Calculated properties

Task: estimate the r2SCAN+rVV10 result for boron phosphide (110) (F-43m) covered by palladium(110) (Fm-3m) (remark: this method failed a lab check: work of separation).
Answer: work of separation 3.00 J/m²